First-principles data

Task: estimate the HSE06 on r²SCAN geometries result for an O atom (bonded to 2 Ga and 1 Zn; 3.02 Å from the defect) at an O vacancy with one H 2.2 Å away (charge -1; as H on metal; the missing O was bonded to 2 Ga and 2 Zn; the metals nearest to the vacant site are Ga at 1.4 Å, Ga at 1.6 Å, Zn at 2.1 Å, Zn at 2.6 Å and Zn at 2.7 Å) in amorphous Ga-Zn-O with Ga:Zn = 1:1 (remark: such values missed their lab check; a learned potential made the glass; metals trap two of the electrons).
Answer: electric quadrupole coupling constant C_Q of the O-17 nucleus 5.71 MHz

Task: estimate the LAK on r²SCAN geometries result for an O atom (neighbours Ga at 1.86 Å (which has 5 O), Zn at 1.97 Å (4 O), Zn at 1.99 Å (4 O), Zn at 2.28 Å (3 O); 2.77 Å from the defect) at interstitial H (charge -1; as H on metal; nearest metals Zn at 1.6 Å, Ga at 2.9 Å, Zn at 3.0 Å, Zn at 3.2 Å and Ga at 3.4 Å) in amorphous Ga-Zn-O with Ga:Zn = 1:2 (remark: such values missed their lab check; a learned potential made the glass; usually not the lowest form at this charge).
Answer: electric quadrupole coupling constant C_Q of the O-17 nucleus -3.64 MHz and EFG asymmetry parameter η 0.14